Computed values

| compound | symmetry | method | result |
|---|---|---|---|
| PtNa2Br4 | I4/mmm | r2SCAN+rVV10 | m* of holes parallel to the (001) plane 8.7 m_0; effective hole mass along the crystallographic c axis 1.2 m_0 |
| AgK2RbF6 | P21/c | r2SCAN shifted to the HSE06 gap | principal index of refraction at λ = 589 nm with vibration direction 13° from c 1.59; refractive index along the b axis at 589 nm 1.60; n (λ = 589 nm, E at 21° to a) 1.60 |
| Al2Sc6C | Fm-3m | DFT (r2SCAN) | unscreened plasma energy of the conduction electrons 2.47 eV; lowest-energy plasmon 13.30 eV; localised surface plasmon Q factor (−ε1/ε2) for 633 nm light 0.17; solar absorptance of an opaque sample 49 %; luminous transmittance T_lum for a 10 nm thin film 32 %; average interband dielectric loss factor ε″ over the 800–2500 nm band 27 |
| MgAg2GeS4 | Pmn21 | r2SCAN+SOC | VB spin splitting 0.00 meV; valence-band spin-splitting coefficient α 0.08 eV Å; CB spin splitting 0.00 meV |